Simulation summary

Task: estimate the RPBE-D3//r²SCAN+rVV10 result for Zr(NMe2)4 adsorbed on hydroxylated bixbyite In2O3(111), with 3.4 bridging OH per nm² (coverage 0.56 per nm², reacted: ZrC8H25N4 (with H from the surface, on In and O)) (remark: not checked against measurements; other products may be lower).
Answer: E_ads for reactive adsorption from the gas phase (negative if exothermic) -2.32 eV

Task: estimate the PW6B95-D3(BJ)//ωB97X-D3(BJ) result for the homogeneous gas-phase protolytic reaction between Ti(OH)Cl3 and H2O producing Ti(OH)2Cl2 and HCl (remark: the same calculation in ωB97M-V missed its lab check on transition metals' reaction enthalpies).
Answer: enthalpy of reaction at 298 K 16.1 kJ/mol

Q: What does PBE0-D3(BJ) on r²SCAN+rVV10 geometries give for the reaction Ga-O + NH3 → Ga-NH2 + H-O of one molecule with one Ga-O bond in a-InGaZnO4 (single typical site, bond length 1.84 Å, target Ga coordination: 4 O, leaving O coordination: 2 Ga and 1 Zn, angles to the bond at O: 111°, 113°) (remark: barely checked against measurements; a learned potential made the glass; other bonds change too; probably about 0.2 eV too low, to judge by coupled cluster on molecules; the search is unsure in glasses with a metal; the attacked bond doesn't fully break)?
A: The relative TS energy ΔETS (w.r.t. the gas-phase reactant and guest-free glass) is 2.59 eV.

Q: What does DFT (r2SCAN) give for the 10 O atoms (those within 4 Å of the defect) at an O vacancy (charge +2; the missing O was bonded to 2 Ga and 1 Zn; nearest metals Ga at 2.3 Å, Ga at 2.5 Å, Ga at 2.6 Å, Zn at 3.1 Å and Ga at 3.4 Å) in non-crystalline Ga-Zn oxide of metal composition Ga:Zn = 2:1 (remark: not checked against measurements; a learned potential made the glass; without the cell's charged background, about 0.2 eV higher per unit of positive charge)?
A: The mean O 1s binding energy shift in the initial-state approximation, relative to the same atoms without the defect is 0.05 eV.

Task: estimate the B3LYP-D4/C-PCM result for the intermediate that forms as HF cleaves the Ti–O bond of an aqueous Ti(OH)3-OTi(OH)3 cluster representing TiO2 (6 further explicit waters, etchant at 1 mol/L, a path on which the metal first binds the new group; at this point: with the bond whole and a new group other than water on the metal).
Answer: length of the Ti–O bond to the leaving group 1.828 Å, Ti-F bond length (entering group) 1.874 Å and ∠(new ligand–central atom–leaving group) 163 °

Task: estimate the r²SCAN+rVV10 result for cleavage on the (0001) plane of HfS2 (hafnium disulfide) (P-3m1, trigonal) (1T polytype, split across a 3.00 Å interplanar gap, sulfur exposed on both sides) (remark: on a k-mesh that may miss the band edges).
Answer: calculated band-gap energy at an unrelaxed cleavage opening of 0.15 Å 1.36 eV, calculated band-gap energy at an unrelaxed cleavage opening of 0.3 Å 1.40 eV, calculated band-gap energy at an unrelaxed cleavage opening of 0.45 Å 1.42 eV, calculated band-gap energy at an unrelaxed cleavage opening of 0.6 Å 1.45 eV, calculated band-gap energy at an unrelaxed cleavage opening of 0.65 Å 1.46 eV and calculated band-gap energy at an unrelaxed cleavage opening of 0.8 Å 1.48 eV

Task: estimate the RPBE//r²SCAN+rVV10 result for the reaction Mg* + 2 F* + 2 PEt3(g) → Mg vacancy + MgF2(PEt3)2(g) at a top Mg atom (originally bonded to 5 F) on (110) MgF2 (periodic surface cell, 1.58 nm² in area) (remark: not checked against measurements).
Answer: overall reaction energy per atom removed 2.99 eV

Q: What does transition-state theory on rev-vdW-DF2 on r²SCAN+rVV10 geometries give for single F atom on free-standing 1L h-BN with a 5-7-7-5 Stone–Wales defect (the defect, once relaxed, is different on its two sides, one of which is termed upper) (remark: not checked against measurements; bonds of the sheet break open; the atom heals the defect; rough, by a factor of ten or more; no tunnelling)?
A: The log10 of the rate of crossing the barrier through the sheet in s⁻¹, from where it lands from above, 25 °C is -46.1 and the log10 of the rate of crossing the barrier through the sheet in s⁻¹, from where it lands from above, 400 °C is -13.5.

Task: estimate the DFT (r2SCAN) result for InAlP2 (space group P-4m2) with 12.5% of the Al atoms replaced by Si (1.4×10²¹ cm⁻³) (chemically ordered alloy, periodic neutral impurities, r2SCAN lattice of the undoped host, spin-orbit coupling neglected) (remark: the same calculation in HSE06 missed its lab check).
Answer: optical effective mass of the undoped host in the rigid-band approximation at the same electron concentration 0.446 m_0 and unscreened plasmon energy of the undoped host at matched electron density in the rigid-band approximation (RBA) 2.05 eV

Task: estimate the r²SCAN+rVV10 result for the reaction Ca-O + H2 → Ca-H + H-O of one molecule with one Ca-O bond in a-CaMgSi2O6 (reacting Ca–O bond of 2.31 Å, one selected for a low-lying TS, attacked Ca 6-fold coordinated by O, leaving O with 1 Si and 2 Ca neighbours at 108° and 132° to the bond, product state) (remark: a learned potential made the glass; other bonds change too; the attacked bond doesn't fully break).
Answer: Bader charge on Ca at the site of attack 1.63 e, Bader charge of the leaving oxygen -1.54 e, Bader charge q of the attacking H from the incoming molecule -0.74 e and Bader charge q(H) of the transferred atom 0.66 e

Task: estimate the hybrid DFT (HSE06) result for a cadmium substitutional on molybdenum in 2H-molybdenum ditelluride (remark: this charge state isn't settled).
Answer: nearest-neighbour Cd–Te distance, charge state +1 2.82 Å, distance of the Cd atom from the lattice site, charge +1 0.44 Å, nearest-neighbour Cd–Te distance, charge state 0 2.85 Å, distance of the Cd atom from the lattice site, charge 0 0.32 Å, nearest-neighbour Cd–Te distance, charge state -1 2.84 Å and distance of the Cd atom from the lattice site, charge -1 0.21 Å

Task: estimate the hybrid DFT (HSE06) result for near-interface Si dangling bond (back-bonds: 2 Si, 1 O) + S, HfO2/SiO2/Si(001) (at a depth of 0.5 Å in Si, measured from interface 4 between its lower (001) face and SiO2) (remark: one site in one model; a lower structure may be missing; the passivant also bonds to other atoms; its rebonding leaves an atom further out short of a bond; its depth differs with its charge; this method missed its lab check).
Answer: thermodynamic transition level ε(0/-1) relative to the Si valence band maximum 0.29 eV